Task: estimate the r2SCAN result for B2PSb (R3m, no. 160).
Answer: cell parameter a 3.469 Å, length of lattice vector c 17.08 Å, crystal density 4.880 g/cc and mean NN distance 2.033 Å

Task: estimate the PBEsol result for a sheet of TiWS2Se2.
Answer: N(E) within ~0.2 eV of E_F 0.452 states/eV per atom

Q: What does PBE give for gallium phosphide (GaP) (R-3m, no. 166) (-1% isotropic strain within the (11-20) plane)?
A: The calculated E_g is 0.80 eV.
Experiment gives unstrained GaP (phase not stated) a band gap of 2.25 eV (298 K, from conductivity slope or optical absorption edge, not stated which).

Task: estimate the LDA result for ZnGeSe2 (P4mm, no. 99) (keeping the SnGeSe2 lattice).
Answer: N(E) within ~0.2 eV of E_F 0.228 states/eV per atom and mean Fermi velocity ⟨v_F⟩ 5.643 10⁵ m/s

Task: estimate the PBEsol result for Ta2HfSrO8 (Cm, no. 8) (+1.5% isotropic strain within the (001) plane) (remark: doubtful).
Answer: harmonic average of the effective mass of holes over crystal directions 3.528 m_e

Task: estimate the r2SCAN result for SrLi4N2 (I4_1/amd, no. 141).
Answer: calculated E_g 1.39 eV

Task: estimate the r2SCAN result for RuCoNi (C2/m) (remark: doubtful: two programs disagree under PBEsol).
Answer: total magnetic moment per atom 0.99 μ_B/atom

Q: What does revPBE give for potassium hexachloroniobate(V) (KNbCl6) (F-43m, no. 216) (remark: doubtful)?
A: The harmonic average of the effective mass of holes over crystal directions is 1.672 m_e.